Simulation summary

Compound	Symmetry	Case	Theory	Remark	Result
InGaZnO$_4$ in a low-density amorphous state at 5.24 g/cm³	-	H atom (of a hydroxyl; nearest O at 0.972 and 2.15 Å; its O has Zn at 1.90 Å (which has 4 O), In at 2.14 Å (5 O)) at interstitial H (charge +1; as a hydroxyl; nearest metals Zn at 2.5 Å, In at 2.7 Å, Zn at 3.0 Å, Zn at 3.1 Å and Ga at 3.4 Å)	LAK on r²SCAN geometries	such values missed their lab check, which had only other elements; a learned potential made the glass; includes a lasting rearrangement of the glass	quadrupolar coupling C_Q(²H) 0.277 MHz; asymmetry parameter of the nuclear quadrupole interaction 0.09
β-Si$_3$N$_4$	-	C atom occupying a Si lattice site, net spin 1 μB at charge -1 and 0 μB at charge -2	HISS	one charge is never the lowest (negative U); such values missed their lab check	reorganisation energy λ for q = -1, starting at the q = -2 equilibrium geometry 2.16 eV; Huang-Rhys parameter for charge state -1, from the relaxed geometry of charge state -2 37; energy of the effective phonon mode at charge -1, 1D configuration coordinate for the -1/-2 transition 55 meV; reorganisation energy λ for q = -2, starting at the q = -1 equilibrium geometry 1.76 eV; Huang-Rhys parameter for charge state -2, from the relaxed geometry of charge state -1 21; energy of the effective phonon mode at charge -2, 1D configuration coordinate for the -1/-2 transition 81 meV
TiO$_2$ (rutile, 16 f.u.) with B-for-Ti substitution (×3) and interstitial B (×1)	-	lowest arrangement found, stress-free, space group P1	HSE06 on r²SCAN+rVV10 geometries	not checked against measurements; the rutile cell can't hold a distortion that may lower it	calculated energy gap 3.58 eV
CoH(PF$_3$)$_4$ adsorbed on the Si-terminated CoSi$_2$(111) surface pre-covered by 4.7 I nm⁻²	-	1.49 nm² cell	optB88-vdW//rev-vdW-DF2	the same calculation in rev-vdW-DF2 missed its lab check on clean surfaces	adsorption energy, with more negative values meaning stronger binding -0.69 eV; ΔΔE_ads vs. clean surface (positive = weaker binding) 0.06 eV
bilayer of GaSe-type Ga2SeTe (Te-Ga-Ga-Se from the bottom) on ZrSe2 in AbC AbbA stacking	-	sites lettered from the bottom, anions in capitals, strained to a common lattice	rev-vdW-DF2	not checked against measurements; rough, as the gap is nearly or fully closed	electrostatic potential offset between vacuum plateaus (top minus bottom) 1.3 mV; interlayer shear mode (SM) frequency for rigid layers 15.5 cm⁻¹; out-of-plane rigid-layer mode frequency 28.3 cm⁻¹
amorphous ternary oxide containing indium and zinc in a mole ratio of 2 to 1	-	O atom (neighbours In at 2.10 Å (which has 3 O), In at 2.10 Å (5 O), In at 2.24 Å (6 O); 2.3 Å from the defect) at an O vacancy (charge 0; the missing O was bonded to 4 In; nearest metals In at 1.4 Å, In at 2.0 Å, In at 2.4 Å, In at 2.8 Å and Zn at 3.7 Å)	LAK with a full core hole on r²SCAN geometries	such values missed their lab check; a learned potential made the glass	O K-edge absorption onset shift relative to the same atom without the defect -0.28 eV; centre-of-gravity shift of the O K-edge absorption spectrum with respect to the same atom in the defect-free cell 0.09 eV
Ga$_2$O$_3$ with an amorphous structure	-	O atom (bonded to 3 Ga; 3.10 Å from the defect) at an O vacancy (charge +2; the missing O was bonded to 3 Ga; nearest metals Ga at 2.2 Å, Ga at 2.5 Å, Ga at 2.5 Å, Ga at 3.0 Å and Ga at 3.6 Å)	r2SCAN	such values missed their lab check; a learned potential made the glass	electric quadrupole coupling constant C_Q of the O-17 nucleus 4.58 MHz; asymmetry parameter of the nuclear quadrupole interaction 0.26
α-quartz SiO$_2$	-	Mg–C defect pair (Mg$_\text{Si}$–C$_\text{O}$), in its lowest form at each charge	HSE06	depends on the cell's size; the spin is unsure; the supercell may bias an open shell's anisotropy; it may have changed its form; not checked against measurements	defect level E(+1/0) − E$_v$, (001) biaxial strain of +2% 4.096 eV
the reaction SiH(CH3)3* → Si(CH3)3* + H* on Ir(111) precovered with 7.8 Si per nm²	-	1.03 nm² cell	r²SCAN+rVV10//rev-vdW-DF2	the same calculation in rev-vdW-DF2 missed its lab check on clean surfaces' barriers	energy barrier for the surface reaction from the adsorbed initial state 0.17 eV; transition-state energy referenced to the vapour-phase reactant -0.26 eV
a-SiCN:H with 21 at.% H (modeled as Si$_{46}$N$_{32}$C$_{26}$H$_{28}$)	-	reaction Si-H + H2 → Si-H + H2 of one molecule with one Si-H bond, at one 1.46 Å bond picked as typical, with the attacked Si bonded to 1 H and 3 N, and the leaving H to 1 Si	rev-vdW-DF2 on r²SCAN+rVV10 geometries	barely checked against measurements; the glass is a bond-switching model; other bonds change too; this glass's gap and easiest reactions may be those of defects; probably about 0.2 eV too low, to judge by coupled cluster on molecules	ΔE‡ (relative to the separated gas molecule and glass) 2.44 eV; E$_a$ (from the molecule's lowest state next to the bond) 2.30 eV
O monovacancy close to the am-SiO$_2$/beta-Ga$_2$O$_3$($\bar{2}$01) heterointerface	-	5.1 Å into the amorphous SiO2 from interface 1, total charge 0, reaction: Si-Si + H2 → Si-H + H-Si	r2SCAN	one path at one site in one model; not checked against measurements	apparent activation energy relative to the separated neutral site and gas-phase H$_2$ 2.21 eV; ΔE$_{FS}$ vs. neutral site + H$_2$(g) -0.33 eV
a-InGaZnO (In:Ga:Zn = 4:1:1)	-	O atom (bonded to 3 In and 1 Zn; 3.79 Å from the defect) at interstitial H (charge +1; as a hydroxyl; nearest metals Zn at 2.4 Å, Zn at 2.5 Å, In at 2.6 Å, Ga at 2.6 Å and Ga at 2.8 Å)	HSE06 on r²SCAN geometries	such values missed their lab check; a learned potential made the glass	electric quadrupole coupling constant C_Q of the O-17 nucleus 3.19 MHz
Si(100)-(2×1):H with one H bonded to each Si of every dimer	-	gain peak (mostly the umbrella of CH3 bonded to C) in the infrared difference spectrum (after less before, reacting groups only, field normal to the surface, 20 cm-1 line width) of the step Si-H* + Ir(acac)3 → Si-Ir(acac)2* + Hacac, 1.2 nm² cell	r²SCAN+rVV10	not checked against measurements; the product may have lower forms	integrated absorption intensity A gained per cell, as for one IR line of equal height 1.2 km/mol
wz-CdSe (P6_3mc) with 1.39% I substitution on the Se sublattice, 2.4×10²⁰ cm⁻³	-	periodic array of neutral dopants, at the undoped r2SCAN+rVV10 lattice, no spin-orbit coupling	r2SCAN	not checked against measurements	E$_F$ relative to the CB edge (undoped host, rigid bands, equal number of added electrons) 0.813 eV; DOS(E$_F$) of the pristine host under equivalent rigid-band electron doping 6.7e+20 per eV per cm³
one C atom on a suspended h-BN monolayer with a B-centred tetravacancy (the B and its three nearest neighbours removed)	-	at the transition state for passing through	HSE06-D3(BJ) on r²SCAN+rVV10 geometries	bonds of the sheet break open; the top is no saddle, but the path's highest minimum	total magnetic moment μ$_{tot}$ (spin contribution) 2 μ_B; calculated Γ-point energy gap E$_g$ in a supercell with 68 sheet atoms 2.86 eV
monoclinic HfO$_2$	P2$_1$/c	O–H defect pair (O$_\text{i}$–H$_\text{i}$), net spin 1 μB at charge +2 and 0 μB at charge +1, in a metastable form at charge +1	HSE06	the pair isn't bound at some charges; one vibration describes it poorly; one charge is only metastable; the host also self-traps holes; from an extrapolated curve; such barriers missed their lab check, and real ones can be far lower	classical activation energy for hole capture at charge +1, from the CC diagram 0.11 eV; Marcus hole-capture barrier, q = +1 0.08 eV